Compound, System, Method, Remark, Result
substitutional Cl at the O site in orthorhombic Hf0.5Zr0.5O2 between TiN(111) electrodes with an excess of 5.6 O per nm², "orthorhombic Hf0.5Zr0.5O2 side of interface 1, 7.3 Å from the outer electrode plane, site with 2 Hf and 1 Zr nearest neighbors, sheet density 6.3×10¹³ cm⁻²", DFT-r2SCAN, one site in one model, "electron transfer to the electrode from the defect (QTAIM/Bader), number of electrons -0.36; Q_Bader(Cl) -0.69 e; d_min of the Cl atom (bond to Hf) 2.4 angstrom"
interstitial O in a stack of monoclinic ZrO2(010) between TiN(001) electrodes, "2.0 Å from the electrode's outer plane at interface 1, 9.2×10¹³ per cm²", DFT-HSE06, one site in one model; the defect moves or rebonds away from this site, "electron transfer to the electrode from the defect (QTAIM/Bader), number of electrons -0.76; Q_Bader(O) -1.38 e"
an O vacancy in a stack of monoclinic HfO2(010) between TiN(001) electrodes, "2.0 Å from the electrode's outer plane at interface 1, at a site bonded to 3 Hf + 1 Ti, 9.4×10¹³ per cm²", DFT-PBEsol, one site in one model, "electron transfer to the electrode from the defect (QTAIM/Bader), number of electrons 0.27"
"interstitial O in a metal/insulator/metal stack of amorphous Al2O3 between Mo(110) electrodes, with 6.2 more O per nm²", "distance to the outermost electrode plane 1.1 Å, interface 2, sheet density 8.9×10¹³ cm⁻²", DFT-HSE06, one site in one model, "electron transfer to the electrode from the defect (QTAIM/Bader), number of electrons -1.07; Q_Bader(O) -1.36 e"
interstitial O in a stack with an a-HfO2 dielectric and W(110) top and bottom electrodes, "distance to the outermost electrode plane 2.2 Å, interface 2, sheet density 8.8×10¹³ cm⁻²", LAK, one site in one model; includes another atom's leaving its site, "electron transfer to the electrode from the defect (QTAIM/Bader), number of electrons -0.97; Q_Bader(O) -1.35 e"